DFT results

| Crystal | Space group | Method | Enthalpy of formation [eV per atom] |
|---|---|---|---|
| Mo2SSeTe2 | P3m1 | rev-vdW-DF2 | -0.51 |
| Pb2ZrNbO6 | Fm-3m | MACE-MPA-0 (machine-learned potential) | -2.31 |